| crystal | symmetry | case | method | a [Å] | unit-cell edge length c [Å] | avg. dopant–NN distance (10 neighbors) [Å] | relative variation of the volume per atom [%] |
|---|---|---|---|---|---|---|---|
| β-MoSi2 | P6222 | Hf_Mo defect, 1 out of 9 | r2SCAN | 4.643 | 6.548 | 2.669 | 2.008 |